DFT results

| formula | space group | method | effective mass of electrons [m0] |
|---|---|---|---|
| Tm₆ReO₁₂ | R3̄ | r2SCAN | 4.30 |
| Cs₂PdBrCl₅ | I4mm | r2SCAN+rVV10 | 0.82 |
| Cs₂Mo₄O₁₃ | P1̄ | r2SCAN | 23.00 |
| Cs₂SrGeCl₆ | Fm3̄m | r2SCAN+rVV10 | 0.68 |
| Ba₂FeScAsO₃ | P4/nmm | r2SCAN | 1.30 |
| C₁₃H₁₆N₂O₃Pd | P1̄ | r2SCAN+rVV10 | 6.50 |
| Ca₃C₃Se | P3m1 | r2SCAN | 1.40 |
| BaSr₂PbS₄ | Imma | r2SCAN+rVV10 | 0.50 |
| BaNb₃O₇N | Cm | r2SCAN | 1.20 |
| Cu₂PdF₆ | C2/c | r2SCAN | 5.50 |
| RaIrCl₆ | C2/c | r2SCAN+rVV10 | 22.00 |
| Ra₂UZrO₆ | Fm3̄m | r2SCAN+U | 1.90 |
| EuAg₂GeSe₄ | I222 | r2SCAN+rVV10 | 0.40 |
| CsBaVSe₄ | P2₁/m | r2SCAN+rVV10 | 3.40 |
| C5H5N2NaO4 | P-1 | r2SCAN+rVV10 | 8.20 |
| Ca₃CoRhO₆ | P1̄ | r2SCAN+U | 21.00 |